Formula  Symmetry  Theory  Mean atomic volume of the MLFF-optimized structure [A^3/atom]  MLIP formation energy (MLIP-relaxed structures) [eV per atom]  ML-potential decomposition energy (negative if stable, all structures relaxed with the same potential) [meV per atom]
trigonal Rh2SiTe2  P-3m1, No. 164  the learned potential PET-MAD, at its own relaxed structure and not DFT's  20.98  -0.483  133